Simulation summary

[DFT-r2SCAN] beryllium aluminum tin nitride BeAl2SnN4 [Pc]: calculated bandgap = 3.12 eV